Calculated properties

Formula  Space group  System  Functional  Remark  Surface formation energy [J/m^2]
SrRhZnIn  R3m  (11-20) surface, 6.6 Å film  HSEsol  doubtful: it includes the strain energy of another functional's geometry  0.9
hexagonal Sn2Ta  #180  (0001) surface plane, 9.8 Å film  r2SCAN+SOC  doubtful: it includes the strain energy of another functional's geometry  1.3
orthorhombic Al5Co6Ti  #65  (0 1 0) surface plane, 6.0 Å film  EAM (force field)  -  1.3
cubic CmO2  #225  (1 1 1) surface plane, 9.3 Å film  r2SCAN  doubtful: it includes the strain energy of another functional's geometry  0.8
monoclinic InAu5  #10  (1 1 0) surface plane, 5.7 Å film  r2SCAN+D3(BJ)+SOC  doubtful: it includes the strain energy of another functional's geometry  1.1
monoclinic InAgMgSe3  #8  (0 1 0) surface plane, 4.2 Å film  PBEsol  -  0.3
Co2Ni8Zn  C2/m  (100) surface, 12.2 Å film  r2SCAN  -  2.8
tetragonal InFeSc2  #123  (1 1 0) surface plane, 6.7 Å film  LDA  doubtful: it includes the strain energy of another functional's geometry  1.9
monoclinic TaKO3  #15  (1 1 0) surface plane, 7.8 Å film  HSE06  -  0.5
tetragonal Zn4Mg5  #139  (1 0 0) surface plane, 4.4 Å film  r2SCAN+D3(BJ)-ATM  -  1.0
monoclinic Pb4Mg3Se7  #12  (1 0 0) surface plane, 8.3 Å film  PBEsol  -  0.4
monoclinic Ag2Au5  #15  (0 0 1) surface plane, 7.5 Å film  PET-MAD-S 1.6 (machine-learned potential)  -  1.0